Calculated properties

PBEsol+DMFT predicts that Ta2Co3Au2 in R-3m has a highest long-lived on-site d-electron moment in the paramagnetic (PM) phase of 0.505 μ_B and a largest unscreened (instantaneous) d-shell local moment of 1.513 μ_B.

HSE gives a 2D slab of Na2PdCl6 a VBM depth below vacuum of 8.87 eV.

GAM predicts that a neutral Ir-site vacancy (V_Ir) in SrHfIr2Al in I-4m2 (25 atoms per supercell) has a D(E) averaged from about 0.4 eV below to about 0.4 eV above E_F of 0.573 states/eV per atom.

HSE predicts that a neutral Li interstitial (Li_i) in In2GaN3 in Cc (pure-element reservoirs, 36-atom supercell) (remark: doubtful: it includes the strain energy of another functional's geometry) has a formation energy of 1.00 eV.

r2SCANh predicts that Be4SbAsN6 in Cm has a calculated band gap of 3.93 eV.

DFT-LDA gives the (10-11) surface of SrSn2Ge2 in P-3m1 (10.6 Å thick film) (remark: doubtful) a D(E) averaged from about 0.2 eV below to about 0.2 eV above E_F of 0.392 states/eV per atom.

HSE gives the (100) surface of Th2NBiO in I-4m2 (8.1 Å thick film) a calculated band gap of 0.00 eV.

r²SCAN gives a Te dopant on a Ge site (Te_Ge) in post-perovskite MgGeO3 (sublattice concentration 1/6) a ΔE_sub of 4.60 eV.